Simulation summary

* O-atom transfer MoO2Cl2(g) + CO(g) → MoOCl2(g) + CO2(g): PBE0-D3(BJ)//ωB97X-D3(BJ) (remark: the same calculation in ωB97M-V missed its lab check on activation energies) enthalpy of activation at 298 K (singlet pathway, from separated reactants) 98.3 kJ/mol
* InGaZnO4 in the amorphous state, O atom (bonded to 2 In and 2 Ga; to 2 In and 1 Ga without the defect; 2.24 Å from the defect) at an O vacancy (charge 0; the missing O was bonded to 2 Ga and 1 Zn; nearest metals Ga at 1.6 Å, Zn at 1.6 Å, Ga at 1.7 Å, Zn at 3.1 Å and In at 3.3 Å): r2SCAN meta-GGA (remark: not checked against measurements; a learned potential made the glass; with the core hole its sign may differ) initial-state contribution to the O 1s binding energy shift from the average over O atoms in the defect-free film 0.52 eV, ΔEB(O 1s, initial state) with respect to the same site in the defect-free cell 0.35 eV
* interfacial Ag in the Mo(110)/Al2O3(0001) coincidence interface (alpha polymorph of Al2O3, Al-terminated), areal solute density 1/0.77 nm⁻², commensurate 11:4 surface cells, θ = 7.1°, ε(Al2O3) = 2.4%, -3.9%: r2SCAN meta-GGA (remark: not checked against measurements; an idealized interface, with no sites tried inside the Al2O3; the cell's two interfaces act on each other across the thin layer) free-surface segregation energy of a solute from a substitutional site in bulk Mo to the Mo fracture surface (negative if bound) -2.75 eV
* 2H-MoTe2, arsenic substitutional on molybdenum: HSE06 hybrid DFT r_min(As–Te), charge state q = +1 2.68 Å, Δr(As) from the lattice site, q = +1 1.01 Å, r_min(As–Te), charge state q = 0 2.68 Å, Δr(As) from the lattice site, q = 0 0.97 Å, r_min(As–Te), charge state q = -1 2.68 Å, Δr(As) from the lattice site, q = -1 0.95 Å
* amorphous Al2O3 with 7.2 OH per 100 Å² of surface, N,N-dimethylaniline adsorbed, 1.11 nm² surface unit cell: rev-vdW-DF2//r2SCAN+rVV10 (remark: not checked against measurements; one patch of a glass that a learned potential made; the slab has a lower form) adsorption energy of the intact molecule, negative when bound -1.26 eV
* dissociation step *CCHCH(O)CC → *CCCHO + *CHC on the (10-15) facet of Ru: r2SCAN+rVV10//rev-vdW-DF2 (remark: not checked against measurements) reaction energy for separately adsorbed reactants and products -0.75 eV
* otherwise clean, siloxane-terminated (0001) surface of α-quartz SiO2 at an adsorbed HBr coverage of 7.0 nm⁻², removal of one surface atom as SiBr4(g), surface unit cell of 1.44 nm²: HSE06//r2SCAN+rVV10 (remark: not checked against measurements; a rebuilt layer, which a real surface needn't reach; an upper bound) ΔE_removal at the most favorable site found, with any ligands drawn from the surface 0.74 eV
* amorphous multicomponent oxide with In, Ga and Zn cations in a mole ratio of 3:1:2, Zn atom (bonded to 4 O; 3.67 Å from the defect) at an O vacancy (charge +2; the missing O was bonded to 2 In and 2 Zn; nearest metals Zn at 1.9 Å, In at 2.2 Å, In at 2.3 Å, Zn at 2.5 Å and In at 3.6 Å): HSE06 on r2SCAN geometries (remark: such values missed their lab check; a learned potential made the glass) C_Q(⁶⁷Zn) -14.7 MHz
* bare In0.5Ga0.5As(110), etch step *AsH2 + *AsH → *As + AsH3(g) (AsH3 forming from AsH2 and a neighbouring AsH; once the site has reacted with 3 HF), 1.46 nm² cell: r2SCAN+rVV10 (remark: not checked against measurements; a higher saddle may lie on the way; the alloy is an ordered stand-in; the initial surface may have a lower form; the saddle covers only a later part of the step) activation barrier 0.90 eV
* amorphous multicomponent oxide with In, Ga and Zn cations in a mole ratio of 1:3:6, O atom (bonded to 1 Ga and 3 Zn; 2.93 Å from the defect) at an O vacancy holding one H (charge -1; as H on metal; the missing O was bonded to 1 Ga and 3 Zn; nearest metals Ga at 1.8 Å, Zn at 1.9 Å, Zn at 2.2 Å, Zn at 2.6 Å and Zn at 3.3 Å): LAK on r2SCAN geometries (remark: such values missed their lab check; a learned potential made the glass; metals trap two of the electrons, and in HSE06 such forms are almost never as stable as charge +1) ¹⁷O NMR quadrupolar coupling parameter C_Q 4.69 MHz
* gas-phase reaction Al(nPr)3 → Al(nPr)2 + nPr: PBE0-D3(BJ) (remark: not checked against measurements) bond-breaking enthalpy at 298 K 310.2 kJ/mol, ΔS_rxn at 298 K and 1 bar 213 J/(mol K)
* amorphous multicomponent oxide with In, Ga and Zn cations in a mole ratio of 2:1:2, O atom (neighbours In at 2.13 Å (which has 5 O), In at 2.20 Å (6 O), In at 2.22 Å (5 O), In at 2.52 Å (6 O); 2.34 Å from the defect) at an O vacancy (charge +2; the missing O was bonded to 3 In and 1 Zn; nearest metals In at 2.1 Å, Zn at 2.1 Å, In at 2.3 Å, In at 2.7 Å and In at 3.3 Å), 1 eV smearing, energy calibration from the experimental ZnO peak position: r2SCAN with a full core hole (remark: not checked against measurements; a learned potential made the glass) X-ray absorption cross-section σ at O K-edge peak 1 of 4 0.99 Mb, oxygen K-edge photoabsorption cross section at peak 2 of 4 0.62 Mb, O K-edge NEXAFS cross section at the 3rd of 4 maxima 0.84 Mb, oxygen K-edge X-ray absorption cross section at peak 4 of 4 0.37 Mb
* SiH3N(CH3)2 adsorbed on the W (110) facet: rev-vdW-DF2 shortest N-W distance (adsorbate N, surface W) 2.30 Å, shortest Si-W distance (adsorbate Si, surface W) 2.56 Å, shortest H-W distance (adsorbate H, surface W) 1.83 Å, length of the C–N bond in the adsorbed state 1.48 Å, length of the N–Si bond in the adsorbed state 1.86 Å, d_max(Si-H) within the adsorbate 1.73 Å
* gas-phase dissociative ionization e⁻ + Ga(vinyl)3 → Ga(vinyl)2 + C2H3⁺ + 2 e⁻: r2SCAN-D4//ωB97X-D3(BJ) (remark: not checked against measurements) 0 K thermochemical threshold energy 12.14 eV
* aqueous cleavage of the Si-O bond of Si(CH3)2-O in the ring Si(CH3)2O(SiH2O)2 (a cluster model of a low-k organosilicate) by HF, microsolvated by 3 extra waters, 1 mol/L etchant, associative route: ωB97M-V/SMD//B3LYP-D4 (remark: this method missed its lab check) ΔE_elec of the reactant complex vs. separated reactants -21.1 kJ/mol, electronic energy of the first transition state (Si–F bond formation with 2 hydrogen transfers) with respect to the isolated reactants 27.3 kJ/mol, Eel(adduct intermediate) − Eel(separated reactants) 31.2 kJ/mol, electronic energy at the second saddle point (breaking Si···O bond, 2 transfers of H) with the separated reactants taken as zero 32.3 kJ/mol, electronic energy of the product complex relative to the isolated reactants -51.6 kJ/mol
* Ta(CH3)3Cl2* + H* → Ta(CH3)2Cl2* + CH4* on the N-terminated ε-TaN(10-11) surface: harmonic transition-state theory on r2SCAN+rVV10//rev-vdW-DF2 (remark: the same calculation in rev-vdW-DF2 missed its lab check on barriers; a lower path, on which other bonds change too, may exist; a much lower path may exist) base-10 logarithm of the per-site forward rate constant in s⁻¹ at 200 °C and unit coverages -6.2, base-10 logarithm of the per-site forward rate constant in s⁻¹ at 300 °C and unit coverages -2.9, base-10 logarithm of the per-site forward rate constant in s⁻¹ at 400 °C and unit coverages -0.5, log10 of the reverse rate constant in s⁻¹ at 300 °C, per site at unit coverages -5.9
* the gas-phase ligand exchange SiH3N(CH3)2 + Al(CH3)3 → SiH2(CH3)(N(CH3)2) + AlH(CH3)2: PBE0-D3(BJ)//ωB97X-D3(BJ) (remark: not checked against measurements) enthalpy of activation at 298 K (singlet pathway, from separated reactants) 36.9 kJ/mol
* wurtzite-structure AlN with 6.25% of its cation sites occupied by B, zero external stress, single Al45B3N48 SQS cell, concerted ferroelectric switching via layered hexagonal geometry: r2SCAN meta-GGA (remark: the same calculation in r2SCAN+rVV10 missed its lab check; real films switch at far lower fields) forward intrinsic coercive field (maximum-slope estimate from the switching path) 34.2 MV/cm, intrinsic coercive field for backward switching, from the steepest slope of the energy path 34.2 MV/cm
* amorphous Ta2O5 with 4.7 OH per 100 Å² of surface, reaction C2H5O* → C2H4 + O* + H* at a full inhibitor layer of ethanol (bound by EtOH + OH* → C2H5O* + H2O; 4.7 per nm²), 1.27 nm² surface unit cell: HSE06-D3(BJ)//r2SCAN+rVV10 (remark: r2SCAN+rVV10 missed its lab check on layers' densities and losses; one patch of a glass that a learned potential made; the slab has a lower form) activation energy 2.24 eV, reaction energy to the adsorbed products 1.46 eV, energy of reaction to the separated products 1.88 eV, desorption energy E_des of the gas-phase product 0.42 eV
* Ir(111) + 23.6 H/nm² (adsorbed on the bare surface), removal of one surface atom as IrH(g), surface unit cell of 0.76 nm²: r2SCAN+rVV10 (remark: not checked against measurements; an upper bound) ΔE_removal at the most favorable site found, with any ligands drawn from the surface 6.67 eV
* a regular Si-Si bond near the interface of nitrided SiO2 on Si(001), 1.2 Å into the Si from interface 1, total charge +1, reaction: Si-H-Si → Si-Si + H on a nearby anion: r2SCAN meta-GGA (remark: one path at one site in one model; not checked against measurements) forward activation energy 2.08 eV, backward barrier 1.57 eV, energy change of the reaction (products minus reactants) 0.51 eV
* amorphous HfO2 with 6.7 OH per 100 Å² of surface, reaction O-H* + Hf(MeCp)2Me(OMe) → O-Hf(MeCp)2(OMe)* + CH4 (Hf(MeCp)2Me(OMe) = methoxo(methyl)bis(methylcyclopentadienyl)hafnium) at a full inhibitor layer of bis(dimethylamino)dimethylsilane (bound by SiMe2(NMe2)2 + H* → SiC4H12N* + C2H7N; 1.7 per nm²), less one molecule per cell,, surface cell area 1.19 nm², p = 10 Pa: transition-state theory on optB88-vdW//r2SCAN+rVV10 (remark: not checked against measurements; a spectator ligand has slipped on or left its metal; one patch of a glass that a learned potential made; with estimated vibrations) log10 of the rate constant from the adsorbed state in s⁻¹ at 250 °C -5.8
* HfI4 adsorbed on Cl-terminated Si(100)-(2×1) with one Cl per dimer atom, coverage 0.85 per nm², reacted: split into HfClI3 (with Cl from the surface, unbound) and I (on Si), 1 Hf-I bond opened: RPBE-D3//r2SCAN+rVV10 (remark: not checked against measurements; other products may be lower) reactive chemisorption energy, gas-phase reference (negative = exothermic) -0.60 eV
* gaseous BH2(vinyl), name: vinylborane: r2SCAN-D4//ωB97X-D3(BJ) (remark: not checked against measurements) vertical ionization energy 10.88 eV, first adiabatic ionization energy 9.65 eV, EA (vertical) 0.37 eV, adiabatic electron affinity Eea 0.60 eV, vertical detachment energy (VDE) of the anion 0.61 eV
* OH-terminated 4H-SiC(0001) (one OH per surface Si atom), band of the Si-O stretch of OH bonded to Si (mixed with the motion of the slab's own bonds; the lower in wavenumber of 2 such; 11 modes per cell), 1.0 nm² supercell: GGA-PBEsol (remark: not checked against measurements; an idealized termination) IR intensity per cell with the field normal to the surface 0.0 km/mol
* the reaction CoCl2* + Si* → CoCl* + SiCl* on Co/Si-terminated CoSi(100): harmonic transition-state theory on optB88-vdW//rev-vdW-DF2 (remark: the same calculation in rev-vdW-DF2 missed its lab check on barriers; the saddle is only one stage's, and another may be higher; the barrier may be too low, as DFT didn't follow the whole path; DFT didn't follow the whole path) base-10 logarithm of the per-site forward rate constant in s⁻¹ at 200 °C and unit coverages 9.1, base-10 logarithm of the per-site forward rate constant in s⁻¹ at 300 °C and unit coverages 9.9, base-10 logarithm of the per-site forward rate constant in s⁻¹ at 400 °C and unit coverages 10.5
* the reaction Rh(EtCp)(cod)* → Rh(cyclo[CH2CH2CHCHCH2CHCHCH])(EtCp)* + H* on Rh(111), cod: 1,5-cyclooctadiene: rev-vdW-DF2 (remark: this method missed its lab check) energy barrier for the surface reaction from the adsorbed initial state 0.65 eV, apparent activation energy relative to the gas-phase reactant -0.91 eV
* gaseous InMe3(SMe2), name: (dimethyl sulfide)trimethylindium: PBE0-D3(BJ)//ωB97X-D3(BJ) (remark: not checked against measurements) vertical ionization energy 8.20 eV, first adiabatic ionization energy 7.26 eV
* electron-impact cracking of ZrHF2 gas to ZrHF⁺ + F + 2e⁻: ωB97M-V//ωB97X-D3(BJ) (remark: not checked against measurements) 0 K thermochemical threshold energy 13.88 eV
* an isolated pair of neutral Ca and Zr atoms, lowest electronic state found, head-on collision, by centre-of-mass energy: scalar-relativistic PBE0 (remark: not checked against measurements) minimum internuclear distance at a collision energy of 1000 eV 0.564 Å, minimum internuclear distance at a collision energy of 3000 eV 0.3862 Å
* gas-phase dissociative ionization e⁻ + ZrCl2(NMe2)2 → ZrCl(NMe2)2 + Cl⁺ + 2 e⁻: ωB97M-V//ωB97X-D3(BJ) (remark: not checked against measurements) 0 K thermochemical threshold energy 18.22 eV
* gas-phase dissociative ionization e⁻ + GaHEt → GaEt⁺ + H + 2 e⁻: PBE0-D3(BJ)//ωB97X-D3(BJ) (remark: not checked against measurements) 0 K thermochemical threshold energy 8.92 eV